Simulation summary

Ag in No. 225, Va(Ag)-mediated Sn(Ag) diffusion, path: the lowest for long-range travel; r2SCAN (remark: a rival form or path lies close; the same calculation in PBEsol missed its lab check); activation volume for migration (positive when the barrier increases with pressure) 3.2 Å³; dE_m/dε for in-plane biaxial strain, (111) plane (ε > 0 in tension, min. over orientations) -26 meV/%; strain derivative of the migration barrier for biaxial strain in the (111) plane (tensile positive), maximum over orientations -19 meV/%; lower limit over orientations of the slope of hopping barrier versus tensile strain, uniaxial loading along [100] -54 meV/%; maximum strain derivative of the migration barrier over orientations, uniaxial stress along [100] (tensile strain positive) 23 meV/%
zinc-blende InP in No. 216, interstitial Ca (Ca(i)) diffusion, path: the lowest for long-range travel, charge +2; HSE06 (remark: a rival form or path lies close; the same calculation in r2SCAN missed its lab check); activation volume for migration (positive when the barrier increases with pressure) 3.1 Å³; strain derivative of the migration barrier for biaxial strain in the (001) plane (tensile positive) -12 meV/%; lower limit over orientations of the slope of hopping barrier versus tensile strain, uniaxial loading along [110] -43 meV/%; maximum strain derivative of the migration barrier over orientations, uniaxial stress along [110] (tensile strain positive) 31 meV/%
θ-Al2O3 in No. 12, Va(O)-mediated S(O) diffusion, path: the lowest for long-range travel along one line, charge +2; r2SCAN (remark: a rival form or path lies close; not checked against measurements); activation volume for migration (positive when the barrier increases with pressure) -4.3 Å³; strain derivative of the migration barrier for biaxial strain in the (001) plane (tensile positive) 202 meV/%; strain coefficient of the migration energy under uniaxial tension along [100] 230 meV/%
cubic TaC, Va(Ta)-mediated Zr(Ta) diffusion, path: the lowest for long-range travel; RPBE (remark: a rival form or path lies close; not checked against measurements); activation volume for migration (positive when the barrier increases with pressure) 8.4 Å³; dE_m/dε for in-plane biaxial strain, (001) plane (ε > 0 in tension, min. over orientations) -457 meV/%; strain derivative of the migration barrier for biaxial strain in the (001) plane (tensile positive), maximum over orientations -173 meV/%; lower limit over orientations of the slope of hopping barrier versus tensile strain, uniaxial loading along [100] -194 meV/%; maximum strain derivative of the migration barrier over orientations, uniaxial stress along [100] (tensile strain positive) 47 meV/%
α-CaF2, Va(Ca)-mediated Ni(Ca) diffusion, path: the lowest for long-range travel, charge -2; HSE06 (remark: a rival form or path lies close; not checked against measurements); activation volume for migration (positive when the barrier increases with pressure) 12.7 Å³
zinc-blende GaAs in F-43m, Ag migration by the interstitial mechanism, path: the lowest for long-range travel, charge +1; r2SCAN (remark: a rival form or path lies close; this method missed its lab check); activation volume for migration (positive when the barrier increases with pressure) 3.8 Å³; strain derivative of the migration barrier for biaxial strain in the (001) plane (tensile positive) -20 meV/%; lower limit over orientations of the slope of hopping barrier versus tensile strain, uniaxial loading along [110] -24 meV/%; maximum strain derivative of the migration barrier over orientations, uniaxial stress along [110] (tensile strain positive) 4 meV/%
wurtzite BeO, interstitial W (W(i)) diffusion, path: the lowest for long-range travel within one plane, charge +2; DD-r²SCAN (remark: a rival form or path lies close; not checked against measurements); activation volume for migration (positive when the barrier increases with pressure) 2.4 Å³